Simulation summary

compound; symmetry; theory; remark; highest zone-center phonon [cm-1]
Rh5Cu; C2/m; MACE-MPA-0 (machine-learned potential); without LO-TO splitting; 205
MgAg2TiS4; I-4; PET-OMAD-S (machine-learned potential); without LO-TO splitting; 404
FePt5; P-62m; SevenNet-0 (machine-learned potential); without LO-TO splitting; 144
CrPd8; I4/mmm; PET-OMat-S (machine-learned potential); "not the ground state; without LO-TO splitting"; 212
Zr3RhN; Cmcm; GGA-PBEsol; without LO-TO splitting; 489
KGeVCl6; P312; PET-OMat-S (machine-learned potential); without LO-TO splitting; 293
CaIr2In7; I4/mmm; MACE-MPA-0 (machine-learned potential); without LO-TO splitting; 183
SrCuCrAs2; I-4m2; MACE-MPA-0 (machine-learned potential); without LO-TO splitting; 220